Computed values

* Ga5P2As3 (Imm2), +2% uniaxial strain along [010]: PET-OMAD-S (machine-learned potential) energy relative to the unstrained structure 2.806 meV atom⁻¹, stress along the uniaxial loading direction (positive for tension) 2.056 GPa